We ran PET-OMat-S (machine-learned potential) on Ba2Ca3As2O2 in I4/mmm and found that its bulk modulus K is 43 GPa.
We ran SevenNet-l3i5 (machine-learned potential) on Sn₄PbGe₃ in P3m1 and found that its bulk modulus K is 46 GPa.
We ran CHGNet 0.3.0 (machine-learned potential) on L12 Pt₃In in Pm3̄m and found that its bulk modulus K is 184 GPa.
When Al₂NAs in P3m1 (fixed Al₂NP cell) is calculated with PET-OMAD-S (machine-learned potential), the bulk modulus K is 130 GPa.
When Hf₃S₄Se₂ in Cm is calculated with SevenNet-0+D3(BJ) (machine-learned potential), the bulk modulus K is 43 GPa.
We ran DFT (r2SCAN) on InAlAs₂ in P3m1 and found that its bulk modulus K is 66 GPa.
We ran PET-OMAD-S (machine-learned potential) on CaZrCd₄Sb₄ in P2/m (remark: doubtful: it relaxed to a cell whose proportions differ from the given one's by over 8%) and found that its bulk modulus K is 53 GPa.
We ran PET-MAD-S 1.6 (machine-learned potential) on Hg₅S₄Se in R3m and found that its bulk modulus K is 52 GPa.
We ran GFN1-xTB (tight binding) on Ga₅AlN₆ in R3 and found that its bulk modulus K is 98 GPa.
We ran PET-OMat-S (machine-learned potential) on AuCoIn₂Sn₆ in C2 and found that its bulk modulus K is 51 GPa.
We ran PET-OMAD-S (machine-learned potential) on Ta2NbN3 in P-6 and found that its bulk modulus K is 284 GPa.
When Ca₃SiS in Imma is calculated with DFT (r2SCAN), the bulk modulus K is 41 GPa.
We ran PBE+D3(BJ) on MoSeTe in R3m and found that its bulk modulus K is 54 GPa.
We ran SevenNet-0 (machine-learned potential) on ZB gallium monoarsenide and found that its bulk modulus K is 58 GPa. In the lab, it shows a bulk modulus of 75 GPa (cubic).
When CuO in Fm-3m (on the lattice of NiO) is calculated with PET-OMat-S (machine-learned potential), the bulk modulus K is 161 GPa.
When Cs₂TaNbO₆ in P4/mmm is calculated with RPBE, the bulk modulus K is 151 GPa.
When Cu₇Co in Pmmm is calculated with EAM (force field), the bulk modulus K is 134 GPa.
We ran DFT (PBE) on Ge₁₁Si in P3m1 and found that its bulk modulus K is 61 GPa.
When Hg₆SSe₅ in P3m1 is calculated with DFT (PBEsol), the bulk modulus K is 52 GPa.
We ran PET-MAD-S 1.6 (machine-learned potential) on InGa₃Al₂N₆ in P3m1 and found that its bulk modulus K is 183 GPa.
When B1 aluminium nitride is calculated with PET-OMAD-S (machine-learned potential), the bulk modulus K is 252 GPa. Measurements on it find a bulk modulus of 221 GPa (rocksalt).
We ran GFN1-xTB (tight binding) on Bi₅SbTe₆ in P3m1 and found that its bulk modulus K is 73 GPa.
When magnesium germanium diarsenide in I4̄2d is calculated with WC, the bulk modulus K is 55 GPa.
We ran DFT (PBE) on MgMnTe₂ in P4̄m2 and found that its bulk modulus K is 36 GPa.